Computed values

crystal & symmetry & theory & E_f [eV/atom] \\
\hline
Ru₃AlSb₄ & Pmn2₁ & r²SCAN+rVV10 & -0.3 \\
Cu10W8O29 & Fmm2 & HSE06 & -1.6 \\
CuAl₂SiTe₆ & I-4 & r²SCAN+rVV10 & -0.3 \\
RePdP₂ & C2/m & r²SCAN+rVV10 & -0.3 \\
CuCr4VS8 & P3m1 & r2SCAN & -1.0 \\
Li₂Mn₂GaTe₅ & P2₁ & r2SCAN & -0.7 \\
ZnAl₂S₄ & Cm & r2SCAN & -1.1 \\
Rb₄PtC₂I₂ & C2/m & r²SCAN+rVV10 & -0.7 \\